Calculations on a surface Si atom (bonded to 3 Si, and to Si of the adsorbate; level with the adsorbate-free surface's top heavy atom) beside the adsorbed product of the step Si-H* + SiH2(NEt2)2 → Si-SiH2(NEt2)* + HNEt2 on H-terminated Si(100)-(2×1) (one H per dimer atom) (coverage 0.85 per nm²) with r²SCAN+rVV10 (remark: the product may have lower forms) yield a lower end of the Si–Si bond-length range of 2.36 Å, a longest Si–Si bond length of 2.41 Å and a Si–Si_ads bond length of 2.36 Å.
With r²SCAN+rVV10, we obtain for a surface Si atom (bonded to 3 Si and 4 Ti, and to C of the adsorbate; 0.1 Å above the adsorbate-free surface's top heavy atom) beside intact adsorbed hexafluoroacetylacetone (enol) on pristine (001) facet of C54-type TiSi2 (coverage 0.64 per nm²) (remark: the thin slab distorts; the surface is metastable, as it has a lower form) a lower end of the Si–Si bond-length range of 2.53 Å, a longest Si–Si bond length of 2.59 Å, a shortest Si-Ti bond distance of 2.61 Å, a longest Si-Ti bond distance of 2.93 Å and a Si–C(ads) bond length of 2.05 Å.